[hybrid DFT (HSE06)] Nb2PS10 (#18) (remark: or more): m_h* in the heaviest direction (HSE06) = 50 mₑ
[hybrid DFT (HSE06)] rhombohedral YOF (R-3m) (remark: or more): m_h* in the heaviest direction (HSE06) = 50 mₑ
[hybrid DFT (HSE06)] RbPSe3 (#152) (remark: or more): m_h* in the heaviest direction (HSE06) = 50 mₑ